{"formula": "HfCl2IBr", "sg": "Pc", "xc": "GAM", "remark": "doubtful: it includes the strain energy of another functional's geometry", "energy of mixing from HfCl2Br2 and HfCl2I2 in the P2/c structure [meV/atom]": 1.482}